HSEsol run on LaNiCu₂ in No. 2, (001) surface, 12.0 Å film finished: work function = 3.79 eV
DFT-LDA run on Sc₂MnFeCGe₂ in No. 8, (010) surface, 5.5 Å film finished: work function = 4.02 eV
DFT-LDA run on LaCoGe₂ in No. 63, (001) surface, 6.3 Å film finished: work function = 3.95 eV
DFT-LDA run on HfSeTe in No. 6, freestanding sheet, 1 layer (remark: doubtful) finished: work function = 5.19 eV
HSE12s run on SrLa2 in P-3m1, (10-10) surface, 16.4 Å film finished: work function = 2.65 eV
r2SCAN meta-GGA run on CrCo₂Ge in No. 225, (110) surface, 6.0 Å film (remark: doubtful) finished: work function = 4.47 eV
WC run on CoSe₂, slab cut parallel to the (001) plane, about 10 Å thick finished: work function = 5.22 eV
r2SCAN meta-GGA run on CoAl in No. 156, (112̄0) surface, 6.7 Å film finished: work function = 4.29 eV
DFT (PBEsol) run on Ag₄Al₅ in No. 2, (100) surface, 16.1 Å film finished: work function = 4.18 eV
DFT (PBEsol) run on NbRh₅, slab cut parallel to the (100) plane, about 8 Å thick, with Mo for the outermost Nb finished: work function = 5.00 eV
MVS run on MnIr₂Al₄ in No. 166, (0001) surface, 13.4 Å film finished: work function = 4.24 eV
DFT-LDA run on ZrTi₅C₆ in No. 12, (010) surface, 9.3 Å film finished: work function = 4.02 eV
vdW-DF2 run on MgHf5N6 in C2/m, (010) surface, 9.5 Å film finished: work function = 3.33 eV
mBEEF run on SrAu₂AgAl₂, slab cut parallel to the (112̄0) plane, about 9 Å thick, with Mg for the outermost Ag finished: work function = 4.00 eV
DFT (PBEsol) run on CaRu₂C₂ in No. 139, (100) surface, 7.5 Å film finished: work function = 4.49 eV
DFT (PBEsol) run on Cu₂GeSTe₂ in No. 44, (100) surface, 6.2 Å film finished: work function = 4.88 eV
DFT (PBEsol) run on ordered Hf₀.₈Ti₀.₂C, slab cut parallel to the (100) plane, about 7 Å thick ({310} on the underlying cubic axes), with B for the outermost C finished: work function = 3.93 eV
vdW-DF-C09 run on Mg₅Y in No. 155, (101̄0) surface, 9.6 Å film finished: work function = 2.68 eV
DFT (PBEsol) run on NbFeIrAl in No. 216, (110) surface, 8.6 Å film (remark: doubtful) finished: work function = 4.55 eV
HISS run on Sc₅In₂Al in No. 139, (100) surface, 4.5 Å film finished: work function = 3.23 eV
HSE06 hybrid DFT run on Ru3Pt2Ni in P3m1, (11-20) surface, 8.1 Å film finished: work function = 4.83 eV
HSE06 hybrid DFT run on Fe₄Co in No. 69, (010) surface, 7.9 Å film finished: work function = 4.87 eV
HISS run on NiSnBi, slab cut parallel to the (112̄0) plane, about 8 Å thick (on the ordered crystal's own axes), with Sb for the outermost Sn finished: work function = 4.46 eV
HSE06 hybrid DFT run on CoIn₂, slab cut parallel to the (101) plane, about 8 Å thick, with Fe for the outermost Co (remark: doubtful: the cells may be in different spin or electronic states, so their differences needn't come from the stated change) finished: work function = 4.16 eV